Calculated properties

orthorhombic Ca3Bi2O (calcium bismuth oxide) [Pbam, No. 55] by r2SCAN+rVV10 -> formation energy per atom -1.6 eV atom⁻¹
LiBaN [P42/mmc] by r²SCAN -> formation energy per atom -0.5 eV atom⁻¹
orthorhombic manganese uranate [Cmmm, No. 65] by HSE06 -> formation energy per atom -2.9 eV atom⁻¹
orthorhombic calcium titanium oxide [Pnma, No. 62] by HSE06 -> formation energy per atom -3.3 eV atom⁻¹; vs measured: formation enthalpy -1660.6 kJ/mol, or -3.4423 eV/atom (orthorhombic perovskite, 298 K)
rhombohedral HfZr3C2 (hafnium zirconium carbide) [R-3m, No. 166] by r²SCAN -> formation energy per atom -0.7 eV atom⁻¹
rhombohedral Mn6Co6Ga3Ge (manganese cobalt gallium germanide) [R3m, No. 160] by r²SCAN -> formation energy per atom -0.2 eV atom⁻¹
chalcopyrite CdSnAs2 [I-42d] by r²SCAN -> formation energy per atom -0.2 eV atom⁻¹; vs measured: formation enthalpy -60.7 kJ/mol
orthorhombic NbMo5 intermetallic [Cmmm, No. 65] by r²SCAN -> formation energy per atom -0.1 eV atom⁻¹
monoclinic NaIrF5 (sodium iridium fluoride) [C2/c, No. 15] by r²SCAN -> formation energy per atom -2.1 eV atom⁻¹
rhombohedral CaMnSe2 (calcium manganese selenide) [R-3m, No. 166] by r²SCAN -> formation energy per atom -1.6 eV atom⁻¹
In2GeTe [I-42d] by r²SCAN -> formation energy per atom -0.3 eV atom⁻¹
orthorhombic CaB2C6 [Fmm2, No. 42] by HSE06 -> formation energy per atom -0.2 eV atom⁻¹